First-principles data

isobutane adsorbed on bare Cu(111), coverage 1.14 per nm², intact by r²SCAN+rVV10 -> deformation energy of the surface 0.00 eV, molecular deformation energy on adsorption 0.02 eV, interaction energy (E$_{int}$) of the distorted fragments, adsorbate and surface -0.52 eV, nonlocal dispersion contribution to the adsorption energy -0.33 eV
amorphous In-Ga-Zn oxide (In:Ga:Zn = 5:1:3), O atom (bonded to 2 Ga and 1 Zn; 3.09 Å from the defect) at an O vacancy holding one H (charge -1; as H on metal; the missing O was bonded to 1 Ga and 2 Zn; nearest metals Zn at 2.0 Å, Zn at 2.0 Å, Ga at 2.1 Å, In at 2.6 Å and Ga at 3.3 Å) by r2SCAN (remark: not checked against measurements; a learned potential made the glass; metals trap two of the electrons, and in HSE06 such forms are almost never as stable as charge +1; without the cell's charged background, about 0.2 eV higher per unit of positive charge; with the core hole its sign may differ) -> initial-state contribution to the O 1s binding energy shift from the average over O atoms in the defect-free film 0.04 eV, initial-state O 1s core-level binding energy shift relative to the same atom in the defect-free structure -0.03 eV
rock salt Al0.75Sc0.25N with Zr on 6.25% of the cation sites and compensating vacancies on 2.08% of the cation sites, stress-free, one quasi-random Al32Sc12Zr3N48 cell by r2SCAN (remark: not checked against measurements) -> unit-cell edge length a 4.224 Å
h-TiAl$_2$, a < b setting by r2SCAN (remark: not checked against measurements) -> square of the intraband plasma energy along the a axis 16.9 eV², squared Drude plasma frequency (ħω_p)² along b 12.1 eV², square of the intraband plasma energy along the c axis 9.25 eV²
single Pt adatom on Ru(0001), with a quarter layer of O in hcp hollows (2×2), not reacted with the substrate by r²SCAN+rVV10 (remark: this method missed its lab check; the slab's magnetism may be an artefact) -> binding energy relative to the free atom (positive = bound) 4.89 eV
Na adatom on free-standing h-BN monolayer containing a four-atom nanopore (one N and its three nearest neighbours) with O in place of its 6 rim atoms by RPBE on r²SCAN+rVV10 geometries (remark: the same calculation in r2SCAN+rVV10 missed its lab check) -> depth of the deepest binding site below the free-atom energy (positive if bound) 0.44 eV, energy relative to an adatom on the pristine sheet at its deepest site -0.46 eV
O vacancy occupied by two H in amorphous In-Ga-Zn oxide with In:Ga:Zn = 1:3:2 by HSE06 (relaxed in HSE06) (remark: a learned potential made the glass; not checked against measurements) -> standard deviation across sites of the lowest single-step barrier for H$_2$ formation from two metal-bound H atoms in charge state 0 0.16 eV, site-to-site standard deviation of the lowest single-hop barrier from two metal-bound H atoms to one metal-bound H and a hydroxyl group in charge state 0 0.56 eV
V_O–N complex near the a-Al$_2$O$_3$/a-InGa$_3$Zn$_2$O$_8$ interface, at a depth of 0.4 Å in amorphous Al$_2$O$_3$ from interface 2 by TASK (remark: one site in one model; shallow levels aren't counted; includes a wider rearrangement of the stack) -> stable defect charge at E$_F$ − E$_V$ = 0, with E$_V$ that of a-InGa$_3$Zn$_2$O$_8$ 4 e, q at E$_F$ = E$_{CBM}$ of amorphous InGa$_3$Zn$_2$O$_8$ -1 e
wurtzite-type AlN with magnesium substituted on 16.7% and tantalum on 8.33% of the cation sites, (0001) film, +3% epitaxial strain, one Al$_{36}$Mg$_8$Ta$_4$N$_{48}$ SQS supercell by PBEsol (remark: the same calculation in r2SCAN+rVV10 missed its lab check) -> ε$_{xx}$^∞ (x ⊥ c) 5.06, high-frequency relative permittivity ε$_∞$ along c 5.41
In-Ga-Zn oxide (amorphous, 1:1:4 metal atomic ratio), O atom (neighbours Zn at 1.90 Å (which has 4 O), Zn at 1.97 Å (4 O), Zn at 1.98 Å (3 O), Zn at 1.99 Å (5 O); 3.06 Å from the defect) at an O vacancy holding one H (charge +1; as H on metal; the missing O was bonded to 4 Zn; nearest metals Zn at 2.0 Å, Zn at 2.0 Å, Zn at 2.0 Å, Zn at 3.0 Å and Zn at 3.4 Å) by LAK on r²SCAN geometries (remark: such values missed their lab check; a learned potential made the glass) -> C_Q (e²qQ/h) of ¹⁷O -1.44 MHz, quadrupolar asymmetry 0.73
diamond (C), interstitial K (K$_{i}$) diffusion, path: the lowest for long-range travel, charge +1 by r2SCAN -> migration barrier 2.39 eV
reaction Ti(N(CH3)2)4(g) + 1/2 [AlI3]2(g) + 3/2 H2(g) → TiAl(s) + 2 HN(CH3)2(g) + 2 CH3NCH2(g) + 3 HI(g) by r²SCAN+rVV10//rev-vdW-DF2 (remark: this method missed its lab check, putting depositions too far uphill) -> reaction energy (electronic) 7.02 eV, free energy of reaction, ΔG$_r$, at 200 °C and a partial pressure of 1 bar for each gas 3.93 eV, free energy of reaction, ΔG$_r$, at 300 °C and a partial pressure of 1 bar for each gas 3.34 eV, free energy of reaction, ΔG$_r$, at 400 °C and a partial pressure of 1 bar for each gas 2.75 eV
amorphous SiO$_2$ bearing 4.1 OH groups per square nanometer, Si atom (in a molecule with no bond to the surface; bonded to N and 3 C; one of 2 alike) of intact adsorbed SiMe3(NHSiMe3), areal coverage of 0.69 per square nanometer by r²SCAN+rVV10 (remark: one small patch, and a learned potential made the glass; the surface is metastable, as it has a lower form) -> bond distance R(Si–N) 1.77 Å, minimum Si–C bond length 1.86 Å, largest bonded Si–C distance 1.87 Å, height above the topmost non-hydrogen atom of the adsorbate-free surface 0.7 Å
the gas-phase dissociative ionization e⁻ + ZrF(NMe2)2 → Zr(NMe2)2 + F⁺ + 2 e⁻ by ωB97M-V//ωB97X-D3(BJ) (remark: not checked against measurements; a ground state's spin is unsure; spin-contaminated) -> E$_{th}$ (thermochemical, 0 K) 24.35 eV
amorphous In-Zn mixed oxide with a molar In-to-Zn ratio of 1:5, 12 O atoms (those within 4 Å of the defect) at an O vacancy (charge 0; the missing O was bonded to 4 Zn; nearest metals Zn at 1.7 Å, Zn at 1.9 Å, Zn at 2.1 Å, Zn at 2.8 Å and Zn at 2.9 Å) by r2SCAN (remark: not checked against measurements; a learned potential made the glass; it may ionize in a larger cell) -> initial-state ⟨E$_B$(defect) − E$_B$(no defect)⟩ for the O 1s level of the same atoms 0.04 eV
In-Ga-Zn oxide (amorphous, 4:2:3 metal atomic ratio), O atom (bonded to 3 In; to 4 In without the defect; 3.56 Å from the defect) at an O vacancy (charge 0; the missing O was bonded to 4 In; nearest metals In at 2.2 Å, In at 2.2 Å, In at 2.4 Å, In at 2.4 Å and In at 3.1 Å) by r2SCAN (remark: such values missed their lab check; a learned potential made the glass; the sign means little, as η is near 1) -> C_Q (e²qQ/h) of ¹⁷O -4.70 MHz, quadrupolar asymmetry 0.93
gaseous borazine by CCSD(T)//ωB97X-D3(BJ) -> vertical IP 10.38 eV, adiabatic ionisation energy 9.98 eV
amorphous In-Ga-Zn oxide (In:Ga:Zn = 10:1:1), In atom (bonded to 4 O at 2.01 to 2.06 Å), defect-free, quenched sample 4 by HSE06 on r²SCAN geometries (remark: such values missed their lab check, which had only other elements; a learned potential made the glass; the sign means little, as η is near 1) -> C_Q(¹¹⁵In) 92 MHz
gaseous TiMe4, name: tetramethyltitanium by B2GP-PLYP-D3(BJ)//ωB97X-D3(BJ) (remark: not checked against measurements) -> AIE (cation rearranges) 7.21 eV, electron affinity at the fixed neutral geometry 0.05 eV, adiabatic EA 0.60 eV, VDE (anion) 0.92 eV
gas-phase reaction [Sr(NEt2)2]2 → 2 Sr(NEt2)2 by r²SCAN-D4//PBE0-D3(BJ) (remark: not checked against measurements) -> ΔH_298K of dissociation 220.4 kJ/mol
Gd dopant on the Hf site at the 180° (010) domain wall in orthorhombic Pca2_1 Hf$_{0.5}$Zr$_{0.5}$O$_2$, tetragonal pattern preserved, polar layers aligned, layered cation ordering alternating along c, charge state -1, defect at (0, 0, 0) in the nonpolar parent cell, one defect per 53 Å² of wall area, wall motion with O remaining inside its cation tetrahedron by LDA on r²SCAN+rVV10 geometries (remark: not checked against measurements; uncorrected for its images' field, which can attract the wall) -> highest overall energy barrier for domain-wall motion past the defect in the easier direction 0.381 eV, E$_a$ for domain-wall motion past the defect (overall, hard direction) 0.602 eV
neutral Ni atom interacting with a neutral I atom in vacuum, lowest state found, a positive value means I is the positive end of the dipole by scalar-relativistic r²SCAN -> dipole moment μ at an interatomic distance of 0.3 Å -1.66 D, dipole moment μ at an interatomic distance of 0.35 Å 0.02 D, dipole moment μ at an interatomic distance of 0.4 Å -1.09 D, dipole moment μ at an interatomic distance of 0.45 Å -0.30 D, dipole moment μ at an interatomic distance of 0.5 Å -0.55 D, dipole moment μ at an interatomic distance of 0.6 Å -0.96 D
phosphosilicate glass with one P to eight Si (modelled as Si32P4O74), reaction P=O + HF → P(F)-OH of one molecule with one P=O bond, at one 1.46 Å bond picked for a low transition state, with the attacked P bonded to 4 O, and the double bond's O to 1 P, at the transition state by r²SCAN+rVV10 (remark: the glass is a bond-switching model; other bonds change too; the highest of 2 saddles) -> distance from the attacked P to the double bond's O 1.56 Å, P–F_mol distance at the attacked P 1.96 Å, distance between the attacking molecule's fluorine and the transferring hydrogen 2.13 Å, distance from the double bond's O to the transferred H 0.98 Å
In-P bond breaking by HF(aq) in InP modeled as an In(OH)$_2$(H$_2$O)-PH$_2$ cluster, 1 M etchant, 3 more waters treated explicitly, bond from the metal to the incoming group forms first by PBE0-D3(BJ)/SMD//B3LYP-D4 (remark: this method missed its lab check; includes the metal's uptake of water; the metal may hold too few waters) -> Gibbs free energy of the reactant complex relative to the separated reactants at 25 °C -19.5 kJ/mol, Gibbs energy at 25 °C of the hydrogen-transfer transition state TS1 with respect to the infinitely separated reactants 44.6 kJ/mol, Gibbs energy of the first intermediate relative to the separated reactants (with the bond whole and no new group other than water on the metal, 25 °C) 20.9 kJ/mol, ΔG(IM2) relative to isolated reactants (bond unbroken, new metal-bound group other than H₂O, T = 25 °C) 10.3 kJ/mol, ΔG(separated reactants → In-P cleavage TS3) at 25 °C 22.7 kJ/mol, Gibbs free energy of the product complex relative to the separated reactants at 25 °C 13.0 kJ/mol
gaseous AsCl2, name: arsenic dichloride by B2GP-PLYP-D3(BJ)//ωB97X-D3(BJ) (remark: not checked against measurements; a ground state's spin is unsure) -> adiabatic EA 1.70 eV, VDE (anion) 1.84 eV
amorphous In-Ga-Zn oxide (In:Ga:Zn = 1:2:1), Ga atom (bonded to 4 O; 1.99 Å from the defect) at an O vacancy (charge +2; the missing O was bonded to 2 In and 1 Ga; nearest metals Ga at 2.0 Å, In at 2.0 Å, In at 2.9 Å, In at 3.4 Å and Ga at 3.5 Å) by r2SCAN (remark: such values missed their lab check; a learned potential made the glass; includes a lasting rearrangement of the glass) -> ⁷¹Ga QCC (C_Q) -7.3 MHz, quadrupolar asymmetry 0.72
reaction Co(acac)2(g) + 11 H2(g) → Co(s) + 2 CH3CHCH2(g) + 4 CH4(g) + 4 H2O(g), acac: acetylacetonate by optB88-vdW//rev-vdW-DF2 (remark: this method missed its lab check, putting depositions too far uphill) -> reaction energy (electronic) -5.36 eV, free energy of reaction, ΔG$_r$, at 200 °C and a partial pressure of 1 bar for each gas -3.65 eV, free energy of reaction, ΔG$_r$, at 300 °C and a partial pressure of 1 bar for each gas -3.62 eV, free energy of reaction, ΔG$_r$, at 400 °C and a partial pressure of 1 bar for each gas -3.55 eV
gas-phase dissociation Si(NMe2)4 → Si(NMe2)3 + NMe2 by r²SCAN-D4//ωB97X-D3(BJ) (remark: not checked against measurements) -> bond dissociation energy at 0 K 3.80 eV
BiCl$_3$ on hydroxylated α-Al$_2$O$_3$(0001) with 15.3 bridging OH per nm², molecular adsorbate, areal density 0.73 nm⁻² by RPBE-D3//r²SCAN+rVV10 (remark: not checked against measurements) -> binding energy to the surface (negative if bound) -1.85 eV
As dangling bond (backed by one As, one Ga and one In) with added Cl near the interface of Al2O3 on As-terminated In0.5Ga0.5As(001), 0.9 Å below the upper Al$_2$O$_3$/As-terminated In$_{0.5}$Ga$_{0.5}$As(001) interface (interface 1), in the In$_{0.5}$Ga$_{0.5}$As by HSE06 (remark: one site in one model; one charge is only metastable; a lower structure may be missing; the passivant doesn't stay bonded at the defect; the defect moves or rebonds away from this site; a nearby site is lower; a lower state of another sort isn't counted; this method missed its lab check) -> thermodynamic charge-state transition energy (0/-1) from the valence band top of In$_{0.5}$Ga$_{0.5}$As -0.15 eV
cubic GaNi$_3$ (Pm$\bar{3}$m, #221), (001) antiphase boundary, R = 1/2[110] by r2SCAN (remark: rough) -> excess volume per unit fault area, ΔV/A -0.08 Å
transition state of the second step of aqueous silicon–nitrogen bond cleavage by OH⁻ in the silicon nitride model compound Si(NH$_2$)$_3$–NHSiH$_3$, 3 further explicit waters, etchant at 1 mol/L, associative path; at this point: H transfer by ωB97M-V/SMD//B3LYP-D4 -> Wiberg bond index of the Si–N bond to the leaving group 0.43, IAO charge on the central Si atom 1.70 e, IAO charge on the leaving N -1.04 e